DFT results

At the r2SCAN+rVV10 on r2SCAN geometries level, the recoil ejection of SiH from the surface of Si₀.₅Ge₀.₅(100)-2×1 passivated with one hydrogen atom per dimer atom (outward-normal kick to the whole SiH group, 2 Si-Si and 1 Si-Ge bonds to the surface, Si 1.54 Å below the highest atom, 1.22 nm² cell, 0 K) (remark: not checked against measurements) shows an energy to remove a neutral SiH fragment to infinity without any relaxation of 7.10 eV.

According to r2SCAN+rVV10, Pt(MeCp)Me3 adsorbed on hydroxylated wurtzite ZnO(0001), with 5.6 bridging OH per nm² (intact molecule, surface coverage 0.92 nm^-2) (remark: not checked against measurements; partly dissociated, with a bond stretched by over 18%; the slab has an unscreened polarization field; a bond of the surface opens) has a binding energy to the surface (negative if bound) of -1.52 eV.

According to B3LYP-D4/C-PCM, Si nitride Si-N bond cleavage by H₂PO₄⁻ (Si(NH₂)F₂-N(SiH₃)₂ cluster, aqueous phase) (3 additional explicit water molecules, 1 M etchant, associative mechanism) (remark: this method missed its lab check; rough, as its top isn't a saddle; ωB97M-V's Si-N barriers are far below those from measured etch rates) has an increase in Gibbs energy at 25 °C across the pair of points setting the barrier in ωB97M-V of 27.8 kJ mol⁻¹.

According to optB88-vdW//rev-vdW-DF2, the reaction Mo((CH3)3CN)2(N(CH3)2)2* → Mo((CH3)3CN)2(N(CH3)2)* + N(CH3)2* on Mo(321) precovered with 7.8 H per nm² (1.67 nm² cell) (remark: the same calculation in rev-vdW-DF2 missed its lab check on clean surfaces' barriers; the barrier may be far too high, as the path may not begin at the reactant's lowest pose; the saddle has no imaginary mode on a rigid slab) has an intrinsic activation energy of the surface step, from the adsorbed reactant of 0.47 eV, a transition-state energy relative to the gas-phase reactant of -3.60 eV and a transition-state energy relative to that on the clean surface, both referenced to the gas phase of 0.78 eV.